Computed values

[r²SCAN] orthorhombic TiCoGe in Pnma, (100) face, 9.2 Å film: surface energy = 2.21 J m-2
[vdW-DF-C09] orthorhombic Nb2B3 in Cmcm, (001) face, 9.3 Å film (remark: doubtful: it includes the strain energy of another functional's geometry): surface energy = 3.68 J m-2
[vdW-DF2] orthorhombic Ca2PdCuAl4 in Amm2, (010) face, 6.2 Å film: workfunction = 3.91 eV
[r²SCAN] Sr2CaAg6, (10-10)-oriented film, about 7 Å thick ({11-20} on the underlying hexagonal axes) (remark: doubtful: the k-mesh, or the interpolation on it, may be too coarse): workfunction = 3.36 eV
[r²SCAN+SOC] orthorhombic copper zinc silicon sulfide in Pmn2_1, Sn_Zn, 1 in 4 (remark: doubtful: it includes the strain energy of another functional's geometry): energy of substitution = 2.00 eV
[vdW-DF3-opt1] tetragonal ScZrRuAg in P4mm, (110) face, 4.5 Å film: DOS within ~0.2 eV of E_F = 0.751 states/eV per atom
[r²SCAN] Mn2AlGa5 in C222: DOS within ~0.4 eV of E_F = 0.405 states/eV per atom, degree of spin polarisation around E_F = -8.45 %, isotropic shear modulus μ (Hill approximation) = 33.71 GPa, Hill Young's modulus E_H = 87.31 GPa, highest spin magnetic moment among all atomic sites = 3.580 μ_B, enthalpy of mixing ΔH_mix from the I4/mmm end members MnAl3 and MnGa3 = -2.226 meV atom⁻¹
[HSE06] ZrO2 in P42/nmc, Ru substituting for Zr, 1 in 16: calculated largest E_g near the Fermi energy = 2.416 eV, calculated HOMO-LUMO gap = 2.416 eV, net spin magnetic moment per cell = 2 μ_B, highest spin magnetic moment among all atomic sites = 1.292 μ_B; vs experiment: undoped ZrO2 (tetragonal, P42/nmc): band gap = 5.8 eV
[HSE06] Ba2TiSe4, (100)-oriented film, about 7 Å thick (on the ordered crystal's own axes), with S for the outermost Se: ionisation energy = 4.46 eV
[r²SCAN] CaVGe3 in P63/mmc, (10-10) surface, 15.9 Å film: mean nearest-neighbor separation = 2.630 Å, slab thickness between the outermost nuclei = 14.92 Å, minimum nearest-neighbour distance = 2.514 Å
[r²SCAN] LaN2 in I4/mmm, neutral N vacancy, 24-atom cell, La-rich: formation energy E_f = -1.85 eV
[PET-MAD-S 1.6 (machine-learned potential)] orthorhombic InGa3AlP5 in Imm2, (100) face, 7.8 Å film: surface energy = 0.85 J m-2